Simulation summary

compound; space group; system; functional; distance between the Si-Al neighbours that the load stretches most (at 38.5% shear strain) [Å]; distance between the Si-Al neighbours that the load stretches most (at 42% shear strain) [Å]
Si; Fd-3m; ordered alloy with Al on 1 of 16 Si sites, neutral Si15Al cell of symmetry F-43m, in shear on (111) along [11-2], other stresses relaxed; DFT-r2SCAN; 2.516; 2.526